DFT results

When Ta3W4Mo (P4/mmm) is calculated with DFT-PBEsol, the bulk modulus is 274 GPa.